Computed values

TASK gives interstitial H near the interface of Al2O3 on As-terminated In0.5Ga0.5As(001) (0.3 Å into the amorphous Al2O3 from interface 2, the lower As-terminated (001) face of In0.5Ga0.5As against Al2O3, bonded to 1 O at charge +1, bonded to 2 Al at charge -1) (remark: one site in one model; one charge is only metastable; includes a wider rearrangement of the stack; the H stays a proton, with its electrons on the stack's own atoms; its depth differs with its charge; the same calculation in HSE06 missed its lab check) a trap energy ET − EV for the 0/-1 transition, with respect to the In₀.₅Ga₀.₅As valence band of -0.34 eV.